Simulation summary

[DFT (LDA)] Ag2CuInS4 in I-4, (100) surface, 5.6 Å film: CBM depth below vacuum = 4.6 eV
[hybrid DFT (HSE06)] NaP (sodium phosphide), film with its surfaces parallel to the (001) planes, thickness t ≈ 10 Å: CBM depth below vacuum = 1.2 eV
[SCAN+rVV10] CsAsH2 in #8, (010) surface plane, 5.9 Å thick film: CBM depth below vacuum = 1.3 eV
[r2SCAN+D3(BJ)] InGa2Al2P5 in I-4m2, (100) surface, 7.8 Å film: CBM depth below vacuum = 4.2 eV
[hybrid DFT (HSE06)] CaCuSb (calcium copper antimonide) in #194, (11-20) surface plane, 6.6 Å thick film (remark: doubtful: this k-mesh is coarse for a metal): CBM depth below vacuum = 3.4 eV
[DFT (r2SCAN)] ZrSSe in #62, (010) surface plane, 5.8 Å thick film: CBM depth below vacuum = 4.2 eV
[HSE06+D3] CdAt2 in R-3m, sheet, 4 layers: CBM depth below vacuum = 4.0 eV
[DFT (LDA)] In3Ga3S2Te4 in Cm, sheet, 1 layer: CBM depth below vacuum = 4.1 eV
[TASK] PbSnS2 (lead tin sulfide) in #12, (010) surface plane, 16.4 Å thick film (remark: doubtful: the cells may differ in a second way, such as a distortion that only some of them made, so their differences needn't come from the stated change): CBM depth below vacuum = 2.6 eV
[HISS] MgNiO3 (magnesium nickel oxide) in #148, (0001) surface plane, 13.5 Å thick film: CBM depth below vacuum = 5.5 eV
[DFT (PBEsol)] InSe2, sheet: CBM depth below vacuum = 5.0 eV
[hybrid DFT (HSE06)] AgSbS2 in P2/c, (001) surface, 5.4 Å film: CBM depth below vacuum = 4.1 eV
[sX-LDA] BeCu2Br4 (beryllium copper bromide) in #121, (100) surface plane, 14.0 Å thick film: CBM depth below vacuum = 3.5 eV
[DFT (PBEsol)] Lu2Te3 in Fddd, (100) surface, 8.4 Å film: CBM depth below vacuum = 4.1 eV
[DFT (LDA)] Cd2SnO4 (cadmium tin oxide) in #12, (100) surface plane, 10.0 Å thick film: CBM depth below vacuum = 6.1 eV
[N12] Pb4SnSe5 in C2/m, (100) surface, 12.4 Å film: CBM depth below vacuum = 3.5 eV